Simulation summary

When a Ga2GeSe(102) slab (I-42d) is calculated with r²SCAN+rVV10, the surface energy γ is 0.81 J/m².

When pyrochlore Y2Hf2O7 (Fd-3m) is calculated with r2SCAN, the K0 is 182 GPa.

When ErScO3 (Pnma) is calculated with HSE06 (remark: 4f levels left out), the calculated E_gap is 6.42 eV.

We ran AFQMC on cohesion (against r²SCAN) on zincblende CuCl and found that its AFQMC correction to the cohesive energy is 0.01 eV/atom.

We ran G0W0 with spin-orbit coupling on Ga2Si2O7 (P2_1/c) and found that its calculated E_gap is 7.06 eV.

We ran r2SCAN on Al2SiO5 (Pnnm) and found that its shear modulus is 98 GPa and its E-modulus is 243 GPa. In experiments on Al2SiO5 (Pnnm), the shear modulus is 99.01 GPa (andalusite, single crystal, 298 K, Hill average from single-crystal elastic constants, Brillouin scattering). In experiments on Al2SiO5 (sillimanite, Pnma), the Young's modulus is 235.9 GPa.

When ScIr3B2 (P6/mmm) is calculated with r2SCAN (remark: the magnetic order is undecided), the maximum local magnetic moment is 0.25 Bohr magnetons, the magnetization is 0.00 T, the spin polarization ratio at the Fermi energy (absolute value) is 0.00 % and the energy of the lowest non-ferromagnetic order relative to the ferromagnetic state is -1 meV per magnetic atom.

When a TaNiB2(201) slab (Pnma) (nonmagnetic calculation) is calculated with r2SCAN, the work function Φ is 4.77 eV.

We ran r2SCAN on orthorhombic YCrO3 and found that its net spin moment is 0.00 Bohr magnetons per atom.

We ran r²SCAN+DMFT on the frontier bands at 600 K, paramagnetic on CaVO2 (R-3m) and found that its paramagnetic bandgap Eg from DMFT in the frontier-band subspace is 3.77 eV and its long-lived μ_loc (DMFT, frontier bands) is 3 Bohr magnetons.

We ran r²SCAN+rVV10 on Ga3Te (R-3m) and found that its shear modulus is 23 GPa and its E-modulus is 60 GPa.

We ran r2SCAN on Mn5Ge3 (P6_3/mcm) and found that its theoretical density is 7.27 g/cc, its signed distance to the hull of all other phases (positive above) is -31 meV atom⁻¹, its atomisation energy per atom is 3.66 eV/atom and its Fermi-level density of states is 0.41 per eV per atom.

We ran G0W0 from r²SCAN, with r²SCAN's spin-orbit correction on Cd4BeTe5 (I-4) (light: lamp, lifetime: 1, gap: G0W0, bands: semilocal) and found that its calculated absorber band gap in the cell is 1.96 eV.

We ran r2SCAN on a Co3Zn2Ge2(01-15) slab (R-3m) and found that its surface energy γ is 1.26 J/m².

We ran the RPA on formation and cohesion (on r²SCAN's orbitals) on AlSiCN (P3m1) and found that its E_coh (RPA) is 5.83 eV/atom and its ΔEf^RPA is -0.94 eV/atom.

We ran the RPA on formation and cohesion (on r²SCAN's orbitals) on Tl8Pb (I4/mmm) and found that its E_coh (RPA) is 2.28 eV/atom and its ΔEf^RPA is 0.03 eV/atom.